r²SCAN+rVV10 gives the reaction O-H* + Ta(NMe2)5 → O-Ta(NMe2)4* + HNMe2 (first ligand exchange) on hydroxylated monoclinic HfO2(-111) with 2.3×10¹⁴ cm⁻² terminal and 2.3×10¹⁴ cm⁻² bridging OH groups (1.31 nm² cell) (remark: this method missed its lab check on barriers; a barrierless path may exist; the path ends above the lowest product, and the step's own rise may be far lower) an energetic span δE, max(E_j − E_i) with state j after state i, desorption included of 0.88 eV.
ωB97M-V//r²SCAN+rVV10 gives the ligand transfer F* + SiHCl(CH3)2 → Cl* + SiHF(CH3)2, which hands Cl to a top Ga atom (originally bonded to 6 F) on hexacoordinate site on the (01-12) face of GaF3 (2.01 nm² cell) (remark: r2SCAN+rVV10 missed its lab check on barriers; a lower path may exist; a more strongly bound state lies off this path) a highest overall barrier between any state and a later state, with the desorption step counted of 1.33 eV.
HSE06-D3(BJ)//r²SCAN+rVV10 gives the reaction O-AlMeCl* + OH → O-AlCl(CH2)* + H2O (hydrogen abstraction by a radical; following O-H* + AlMe2Cl → O-AlMeCl* + CH4; the grafted Al is bonded to one O and one OH of the surface) on α-cristobalite SiO2(101) with a single-silanol density of 4.9 nm⁻² (1.63 nm² cell) (remark: not checked against measurements; no saddle was found) an overall barrier height including desorption, max(E_j − E_i) over all states i and later states j of 0.37 eV.